According to r²SCAN, an O atom (bonded to 4 In; 3.58 Å from the defect) at interstitial H (charge -1; as a hydroxyl; nearest metals In at 2.6 Å, In at 3.0 Å, In at 3.0 Å, In at 3.3 Å and In at 3.3 Å) in amorphous In-Zn oxide (In:Zn = 5:1) (remark: not checked against measurements; a learned potential made the glass; the structure isn't a minimum in HSE06; it may ionize in a larger cell; metals trap two of the electrons, and in HSE06 such forms are almost never as stable as charge +1; includes a lasting rearrangement of the glass; without the cell's charged background, about 0.2 eV higher per unit of positive charge; with the core hole its sign may differ) has a ΔEB(O 1s, initial state) with respect to the pristine-film O average of 0.21 eV and a change in the atom's initial-state O 1s binding energy on introducing the defect of 0.19 eV.